First-principles data

ωB97M-V//r2SCAN+rVV10 predicts that the reaction OH* + Si(OH)(OtBu)3 → C12H27O4Si* + H2O (Si(OH)(OtBu)3 = tris(tert-butoxy)(hydroxy)silane) on a-SiO2 (4.1 OH/nm²) (1.45 nm² of surface per supercell) (remark: r2SCAN+rVV10 missed its lab check on barriers; one patch of a glass that a learned potential made; the slab has a lower form) has an activation energy Ea referenced to the adsorbed state of 1.52 eV and a TS energy relative to separated reactants of -0.04 eV.